K₃Ba₂Bi₃ (I4̄2m), temperature: 300 by r²SCAN+rVV10 -> lattice thermal conductivity in its best direction at 300 K by the Boltzmann equation in r2SCAN 0.41 W/(m K), lattice thermal conductivity in its worst direction at 300 K by the Boltzmann equation in r2SCAN 0.27 W/(m K), ratio of the best direction's lattice thermal conductivity to the worst's at 300 K by the Boltzmann equation in r2SCAN 1.53, mean lattice thermal conductivity with one isotope of each element at 300 K by the Boltzmann equation in r2SCAN 0.37 W/(m K), mean width of the phonons, as a share of their frequency, in r2SCAN with dispersion forces at 300 K 5.0 %, share of the lattice thermal conductivity that is tunnelling between modes in r2SCAN with dispersion forces at 300 K 26 %
TlIrO3 (R-3) by vdW-DF3-opt2 -> computed band gap 0.00 eV
Ba₅CaC₁₂O₁₂N₁₂ (R3̄) by r²SCAN+rVV10 -> energy of formation -1.42 eV per atom
MoTcSb (F-43m) by HSE06 -> computed band gap 0.00 eV
CsAu₂F₇ (Aea2) by r2SCAN -> net moment 0.00 μB per atom
Cs₂TeSeS (Cm) by r²SCAN+rVV10 -> volume 36.3 Å³ per atom
LiScSe₂ (P4/mmm) by r2SCAN -> computed band gap 0.15 eV
Ba2HgWO6 (I4/m) by HSE06 -> computed least direct gap 3.78 eV, computed band gap with spin-orbit coupling 3.29 eV, density 8.38 g/cm³, energy above competing phases 79 meV/atom
MgPtSn (P6₃mc) by r²SCAN, from the optical spectrum -> plasma energy of the free electrons 6.71 eV
CaB₃C₃ (P6̄2m), wavelength: 532, thickness: 10 by PBEsol, for the best-conducting or the mean polarisation -> energy of the lowest plasmon for the best-conducting or the mean polarisation 1.81 eV
CaPdSi (Pnma) by PBE -> computed band gap 0.00 eV
YbB2C2 (Pbcn) by HSE06 -> computed least direct gap 0.30 eV